Computed values

- 2×1-reconstructed clean Si(001), reaction SiH3Cl(g) → SiH2Cl* + H* (dissociative adsorption) at the two atoms of one dimer (bare Si and bare Si), 2.36 nm² surface cell: transition-state theory on r2SCAN+rVV10 (remark: this method missed its lab check on barriers) log10 of the rate constant of crossing the barrier in s⁻¹ (from the adsorbed state, 800 °C) 11.8, log10 of the rate constant of crossing the barrier in s⁻¹ (from the adsorbed state, 1000 °C) 11.8
- gallium zinc oxide (amorphous, 1 Ga per 2 Zn), Ga atom (neighbours O at 1.87, 1.88 and 1.91 Å; H at 1.52 Å; nearest metal Ga at 3.01 Å; 1.52 Å from the defect) at interstitial H (charge -1; as H on metal; nearest metals Ga at 1.5 Å, Zn at 2.2 Å, Zn at 2.3 Å, Zn at 2.9 Å and Zn at 3.4 Å): r2SCAN ΔSCF (remark: not checked against measurements; a learned potential made the glass; usually not the lowest form at this charge; without the cell's charged background, about 0.2 eV higher per unit of positive charge) core-level Ga 2p binding-energy shift (relative to its element's mean in the defect-free film) -0.17 eV
- clean W(110), reaction C2H5O* + H2O → EtOH + OH* at a full inhibitor layer of ethanol (bound by EtOH → C2H5O* + ½ H2; 6.7 per nm²), 1.48 nm² supercell, gas pressure 10 Pa: transition-state theory on r2SCAN+rVV10 (remark: this method missed its lab check on layers' densities and losses; includes a rearrangement of the surface) log10 of the prefactor of the reaction from the adsorbed state in s⁻¹ (250 °C) 12.8, log10 of the rate constant of the reaction from the adsorbed state in s⁻¹ (250 °C) 13.0
- SiN(CH3)2* + H* → HN(CH3)2* + Si* on an Si-terminated NbSi2(10-12) slab: harmonic transition-state theory on rev-vdW-DF2 (remark: this method missed its lab check on barriers; the saddle is only one stage's, and another may be higher; DFT didn't follow the whole path) log10 of the forward rate constant in s⁻¹ (200 °C, per site at unit coverages) -2.0, log10 of the forward rate constant in s⁻¹ (300 °C, per site at unit coverages) 0.5, log10 of the forward rate constant in s⁻¹ (400 °C, per site at unit coverages) 2.3, log10 of the backward rate constant in s⁻¹ (300 °C, per site at unit coverages) 6.7
- alpha-Ga2O3 [R-3c], C on Ga's site, charge +1, C relaxed off the site, no free-carrier scattering, 1e20 defects/cm³, averaged over directions: HSE06 (partly with r2SCAN force constants) + T-matrix and Boltzmann transport (remark: the same calculation in r2SCAN missed its lab check on dopants that give free carriers; the defect's scattering is probably a little low) reduction of the lattice thermal conductivity at 300 K 19 %, added thermal resistivity at 300 K 16 m K/kW
- gas-phase dissociative electron attachment e⁻ + Ga(NMe2) → Ga + NMe2⁻: PBE0-D3(BJ)//ωB97X-D3(BJ) (remark: not checked against measurements) thermochemical threshold energy at 0 K 2.61 eV
- HfSiO4 [I41/amd], F on O's site, charge +1, atom: Hf with 7 O at 2.03 to 2.29 Å and 1 F at 2.28 Å, 2.3 Å from the defect: r2SCAN ΔSCF (remark: such values missed their lab check, which had only other elements; the frozen core may make Hf's shifts 10 to 20% too large) core-level Hf 4f binding-energy shift (relative to the perfect crystal) 0.58 eV, initial-state part of the Hf 4f shift (relative to the perfect crystal) 0.58 eV, final-state (screening) part of the Hf 4f shift (relative to the perfect crystal) 0.00 eV
- amorphous In2O3, O atom (bonded to 4 In; to 3 In without the defect; 3.98 Å from the defect) at interstitial H (charge -1; as a hydroxyl; nearest metals In at 2.6 Å, In at 2.6 Å, In at 2.8 Å, In at 2.9 Å and In at 3.0 Å): DFT-r2SCAN (remark: not checked against measurements; a learned potential made the glass; it may ionize in a larger cell; metals trap two of the electrons, and in HSE06 such forms are almost never as stable as charge +1; includes a lasting rearrangement of the glass; without the cell's charged background, about 0.2 eV higher per unit of positive charge; with the core hole its sign may differ) initial-state O 1s binding-energy shift (relative to its element's mean in the defect-free film) 0.23 eV, initial-state O 1s binding-energy shift (relative to the same atom without the defect) 0.12 eV
- CH2OH* → CHOH* + H* on Si/Ti-terminated Ti5Si3(0001): r2SCAN+rVV10//rev-vdW-DF2 (remark: not checked against measurements; run without spin, with rev-vdW-DF2's change with spin added; the program warned about an electronic state) reaction energy (each species adsorbed separately) -0.76 eV
- CoSi2(111) without adsorbates, its outer trilayer consisting of one Co plane between two Si planes, C atom (bonded to H, 2 C and Pt; one of 3 alike) of intact adsorbed Pt(MeCp)Me3, at a coverage of 0.91/nm²: r2SCAN on r2SCAN+rVV10 geometries Bader charge of C (ground state) -0.13 e, Bader charge of C (with the core hole, counting its charge) -1.23 e, adsorbate's gain of Bader electrons with the core hole (which overstates the charge transfer) 0.65, range of the initial-state C 1s shifts over the like atoms (highest less lowest) 0.23 eV
- gas-phase DEA reaction AlClI + e⁻ → AlI⁻ + Cl: ωB97M-V//ωB97X-D3(BJ) (remark: not checked against measurements) thermochemical threshold energy at 0 K 2.60 eV
- gas-phase reaction [GaMe2Br]2 → 2 GaMe2Br: ωB97M(2)//PBE0-D3(BJ) dissociation enthalpy at 298 K 101.0 kJ/mol